Simulation summary

Compound, Case, Theory, Remark, Result
amorphous In-Zn mixed oxide with a molar In-to-Zn ratio of 1:2, "O atom (bonded to 3 In and 1 Zn; 2.86 Å from the defect) at interstitial H (charge +1; as a hydroxyl; nearest metals Zn at 2.3 Å, Zn at 2.4 Å, Zn at 2.6 Å, Zn at 2.6 Å and Zn at 2.6 Å)", LAK on r2SCAN geometries, "such values missed their lab check; a learned potential made the glass; the sign means little, as η is near 1", NQCC C_Q for ¹⁷O -2.17 MHz
amorphous oxide with a metal composition of In:Ga:Zn = 4:1:1, "O atom (bonded to 3 In; to 4 In without the defect; 3.34 Å from the defect) at two interstitial H from a split H2 (charge 0; as one H on metal and a hydroxyl; the metals nearest to either H are In at 1.8 Å, In at 2.6 Å, In at 2.6 Å, In at 2.6 Å and In at 2.7 Å)", HSE06 on r2SCAN geometries, such values missed their lab check; a learned potential made the glass, NQCC C_Q for ¹⁷O 2.78 MHz
amorphous oxide with a metal composition of In:Ga:Zn = 5:1:6, "O atom (neighbours In at 2.03 Å (which has 5 O), In at 2.05 Å (5 O), In at 2.08 Å (5 O); 3.04 Å from the defect) at interstitial H (charge -1; as H on metal; nearest metals Zn at 1.7 Å, Zn at 1.9 Å, In at 2.3 Å, Zn at 2.5 Å and Zn at 3.1 Å)", r²SCAN, such values missed their lab check; a learned potential made the glass; usually not the lowest form at this charge; includes a lasting rearrangement of the glass, NQCC C_Q for ¹⁷O 4.58 MHz; quadrupolar asymmetry parameter ηQ 0.29
amorphous-phase Ga2O3, "O atom (bonded to 3 Ga; 3.00 Å from the defect) at interstitial H (charge -1; as a hydroxyl; nearest metals Ga at 2.4 Å, Ga at 2.4 Å, Ga at 2.9 Å, Ga at 3.3 Å and Ga at 3.4 Å)", HSE06 on r2SCAN geometries, such values missed their lab check; a learned potential made the glass; metals trap two of the electrons; includes a lasting rearrangement of the glass, NQCC C_Q for ¹⁷O 4.56 MHz
amorphous oxide with a metal composition of In:Ga:Zn = 1:2:1, "O atom (bonded to 2 Ga and 1 Zn; 3.38 Å from the defect) at interstitial H (charge -1; as H on metal; nearest metals Ga at 1.7 Å, In at 2.1 Å, Zn at 3.5 Å, Ga at 3.6 Å and Ga at 3.8 Å)", HSE06 on r2SCAN geometries, such values missed their lab check; a learned potential made the glass; usually not the lowest form at this charge; includes a lasting rearrangement of the glass, NQCC C_Q for ¹⁷O 6.23 MHz
amorphous Ga-Zn mixed oxide with a molar Ga-to-Zn ratio of 1:1, "O atom (bonded to 1 Ga and 3 Zn; 3.15 Å from the defect) at an O vacancy (charge 0; the missing O was bonded to 3 Ga; nearest metals Ga at 1.5 Å, Ga at 1.9 Å, Ga at 2.1 Å, Zn at 3.2 Å and Zn at 3.6 Å)", r²SCAN, "such values missed their lab check; a learned potential made the glass; includes a lasting rearrangement of the glass; the sign means little, as η is near 1", NQCC C_Q for ¹⁷O -2.01 MHz; quadrupolar asymmetry parameter ηQ 0.95
amorphous In-Ga mixed oxide with a molar In-to-Ga ratio of 3:1, "O atom (bonded to 3 In; 3.00 Å from the defect) at an O vacancy with one H 2.3 Å away (charge -1; as H on metal; the missing O was bonded to 3 In; the metals nearest to the vacant site are In at 1.3 Å, In at 2.0 Å, In at 2.5 Å, In at 3.7 Å and In at 3.8 Å)", LAK on r2SCAN geometries, "such values missed their lab check; a learned potential made the glass; the structure isn't a minimum in HSE06; it may ionize in a larger cell; metals trap two of the electrons, and in HSE06 such forms are almost never as stable as charge +1", NQCC C_Q for ¹⁷O 5.29 MHz
amorphous oxide with a metal composition of In:Ga:Zn = 2:1:3, "O atom (bonded to 1 In, 1 Ga and 1 Zn at 1.81 to 2.12 Å), quenched, defect-free, sample ID 4", r²SCAN, such values missed their lab check; a learned potential made the glass, NQCC C_Q for ¹⁷O 4.46 MHz; quadrupolar asymmetry parameter ηQ 0.15
amorphous-phase InGaZnO4, "O atom (neighbours Zn at 1.88 Å (which has 4 O), Ga at 1.89 Å (5 O), Ga at 1.96 Å (5 O); 2.8 Å from the defect) at interstitial H (charge -1; as H on metal; nearest metals Zn at 1.6 Å, In at 1.9 Å, Zn at 2.5 Å, Ga at 3.5 Å and Ga at 3.5 Å)", r²SCAN, such values missed their lab check; a learned potential made the glass; usually not the lowest form at this charge, NQCC C_Q for ¹⁷O 4.74 MHz; quadrupolar asymmetry parameter ηQ 0.25
amorphous Ga-Zn mixed oxide with a molar Ga-to-Zn ratio of 1:2, "O atom (bonded to 1 Ga and 2 Zn at 1.79 to 1.93 Å), quenched, defect-free, sample ID 6", HSE06 on r2SCAN geometries, such values missed their lab check; a learned potential made the glass, NQCC C_Q for ¹⁷O 4.80 MHz
amorphous In-Zn mixed oxide with a molar In-to-Zn ratio of 5:1, "O atom (bonded to 3 In and 1 Zn; 2.97 Å from the defect) at an O vacancy (charge +2; the missing O was bonded to 4 In; nearest metals In at 2.2 Å, In at 2.2 Å, In at 2.4 Å, In at 2.4 Å and In at 3.0 Å)", LAK on r2SCAN geometries, such values missed their lab check; a learned potential made the glass, NQCC C_Q for ¹⁷O 3.75 MHz
amorphous Ga-Zn oxide (Ga:Zn = 1:5), "O atom (bonded to 1 Ga and 3 Zn; to 1 Ga and 2 Zn without the defect; 3.10 Å from the defect) at an O vacancy (charge 0; the missing O was bonded to 4 Zn; nearest metals Zn at 1.3 Å, Zn at 1.7 Å, Zn at 1.8 Å, Zn at 2.9 Å and Zn at 3.5 Å)", LAK on r2SCAN geometries, "such values missed their lab check; a learned potential made the glass; the sign means little, as η is near 1", NQCC C_Q for ¹⁷O -2.90 MHz
amorphous Ga-Zn oxide (Ga:Zn = 2:1), "O atom (bonded to 2 Ga and 1 Zn; 3.67 Å from the defect) at an O vacancy with two H 3.4 and 5.8 Å away (charge +2; as one H on metal and a hydroxyl; the missing O was bonded to 2 Ga and 1 Zn; the metals nearest to the vacant site are Ga at 1.7 Å, Ga at 2.0 Å, Zn at 2.2 Å, Ga at 3.3 Å and Zn at 3.4 Å)", r²SCAN, such values missed their lab check; a learned potential made the glass; includes a lasting rearrangement of the glass, NQCC C_Q for ¹⁷O 5.50 MHz; quadrupolar asymmetry parameter ηQ 0.32
amorphous In-Ga oxide (In:Ga = 2:1), "O atom (bonded to 2 In and 1 Ga; 2.45 Å from the defect) at an O vacancy holding one H (charge +1; as H on metal; the missing O was bonded to 2 In and 2 Ga; nearest metals Ga at 2.0 Å, In at 2.0 Å, In at 2.2 Å, Ga at 2.5 Å and Ga at 3.7 Å)", LAK on r2SCAN geometries, such values missed their lab check; a learned potential made the glass, NQCC C_Q for ¹⁷O 4.25 MHz
amorphous In-Ga mixed oxide with a molar In-to-Ga ratio of 1:1, "O atom (bonded to 1 In and 2 Ga; 3.89 Å from the defect) at interstitial H (charge +1; as a hydroxyl; nearest metals In at 2.7 Å, In at 2.7 Å, In at 2.8 Å, Ga at 3.0 Å and Ga at 3.4 Å)", r²SCAN, such values missed their lab check; a learned potential made the glass, NQCC C_Q for ¹⁷O 5.09 MHz; quadrupolar asymmetry parameter ηQ 0.15
amorphous oxide with a metal composition of In:Ga:Zn = 3:2:1, "O atom (bonded to 1 Ga and 2 Zn; to 1 Ga and 3 Zn without the defect; 2.61 Å from the defect) at interstitial H (charge -1; as H on metal; nearest metals Zn at 1.6 Å, In at 1.9 Å, In at 2.8 Å, Ga at 3.1 Å and In at 3.4 Å)", r²SCAN, such values missed their lab check; a learned potential made the glass; usually not the lowest form at this charge; includes a lasting rearrangement of the glass, NQCC C_Q for ¹⁷O 4.00 MHz; quadrupolar asymmetry parameter ηQ 0.79
amorphous In-Ga-Zn oxide (In:Ga:Zn = 5:1:3), "O atom (bonded to 4 In at 2.10 to 2.42 Å), defect-free, quenched sample 5", HSE06 on r2SCAN geometries, such values missed their lab check; a learned potential made the glass, NQCC C_Q for ¹⁷O 0.93 MHz
amorphous In-Ga mixed oxide with a molar In-to-Ga ratio of 1:2, "O atom (bonded to 1 In and 2 Ga; 2.90 Å from the defect) at interstitial H (charge -1; as H on metal; nearest metals In at 1.8 Å, In at 1.9 Å, Ga at 2.6 Å, Ga at 3.0 Å and Ga at 3.1 Å)", HSE06 on r2SCAN geometries, such values missed their lab check; a learned potential made the glass; usually not the lowest form at this charge; includes a lasting rearrangement of the glass, NQCC C_Q for ¹⁷O 5.44 MHz
amorphous In-Zn mixed oxide with a molar In-to-Zn ratio of 1:5, "O atom (bonded to 1 In and 3 Zn; 3.10 Å from the defect) at an O vacancy holding two H (charge 0; as two H on metals; the missing O was bonded to 2 In and 2 Zn; nearest metals Zn at 2.1 Å, Zn at 2.1 Å, In at 2.2 Å, In at 2.8 Å and Zn at 3.2 Å)", LAK on r2SCAN geometries, such values missed their lab check; a learned potential made the glass, NQCC C_Q for ¹⁷O 2.02 MHz
amorphous oxide with a metal composition of In:Ga:Zn = 1:3:6, "O atom (bonded to 1 In, 1 Ga and 1 Zn at 1.77 to 2.18 Å), quenched, defect-free, sample ID 6", r²SCAN, such values missed their lab check; a learned potential made the glass, NQCC C_Q for ¹⁷O 4.77 MHz; quadrupolar asymmetry parameter ηQ 0.84
amorphous oxide with a metal composition of In:Ga:Zn = 3:1:1, "O atom (bonded to 4 In at 2.05 to 2.31 Å), quenched, defect-free, sample ID 5", r²SCAN, such values missed their lab check; a learned potential made the glass, NQCC C_Q for ¹⁷O 2.08 MHz; quadrupolar asymmetry parameter ηQ 0.65
amorphous In-Ga mixed oxide with a molar In-to-Ga ratio of 1:5, "O atom (bonded to 2 In and 1 Ga; 3.97 Å from the defect) at an O vacancy holding two H (charge 0; as two H on metals; the missing O was bonded to 3 Ga; nearest metals Ga at 2.0 Å, Ga at 2.1 Å, Ga at 2.5 Å, Ga at 3.4 Å and In at 3.5 Å)", LAK on r2SCAN geometries, such values missed their lab check; a learned potential made the glass, NQCC C_Q for ¹⁷O 4.02 MHz
amorphous Ga-Zn mixed oxide with a molar Ga-to-Zn ratio of 5:1, "O atom (bonded to 2 Ga and 1 Zn; 3.03 Å from the defect) at interstitial H (charge -1; as H on metal; nearest metals Zn at 1.7 Å, Ga at 1.7 Å, Zn at 2.8 Å, Ga at 3.1 Å and Ga at 3.1 Å)", LAK on r2SCAN geometries, "such values missed their lab check; a learned potential made the glass; usually not the lowest form at this charge; the sign means little, as η is near 1", NQCC C_Q for ¹⁷O -4.76 MHz
amorphous In-Zn mixed oxide with a molar In-to-Zn ratio of 1:1, "O atom (bonded to 2 In and 2 Zn; 2.98 Å from the defect) at an O vacancy (charge +2; the missing O was bonded to 2 In and 2 Zn; nearest metals In at 2.1 Å, In at 2.2 Å, Zn at 2.4 Å, Zn at 2.7 Å and Zn at 3.3 Å)", r²SCAN, such values missed their lab check; a learned potential made the glass, NQCC C_Q for ¹⁷O 2.15 MHz; quadrupolar asymmetry parameter ηQ 0.79